Si3Ge (P-4m2) with Al on 1.56% of the Ge sites (1.9×10²⁰ cm⁻³) (ordered alloy, periodic array of neutral dopants, at the undoped r2SCAN lattice, no spin-orbit coupling) was studied in TASK on r2SCAN geometries (remark: the same calculation in HSE06 missed its lab check), where its calculated change in the band gap (undoped host with as many holes in jellium) equals 0.004 eV, its optical effective mass (undoped host with as many holes in jellium) equals 0.287 m_e and its unscreened plasma energy (undoped host with as many holes in jellium) equals 0.952 eV.

Within PBEsol on HSE06 geometries, a boron atom occupying a carbon lattice site (B_C) in 4H-SiC (4H polytype, charge +1, spin 1, on the quasi-cubic site of C, about Cs symmetry, nucleus: Si with 4 C at 1.88 to 1.90 Å, 4.77 Å from the atom with the most spin, mean of 2 alike) (remark: the ground state is unsure) is found to have a net spin on the atom (in its Voronoi cell) of 0.013 electrons.

Within RPBE//rev-vdW-DF2, the Langmuir–Hinshelwood step cyclo[CCCH₂CH₂CCHCH₂CH₂](a) + O(a) → cyclo[CCCH₂CH₂CCCH₂CH₂](a) + OH(a) over Ir(211) (remark: a much lower path may exist) is found to have an activation barrier from the separately adsorbed reactants of 2.34 eV.

the gas-phase dissociative ionization e⁻ + InCl(OMe) → In(OMe) + Cl⁺ + 2 e⁻ was studied in B2GP-PLYP-D3(BJ)//ωB97X-D3(BJ) (remark: not checked against measurements), where its thermochemical threshold energy at 0 K equals 14.80 eV.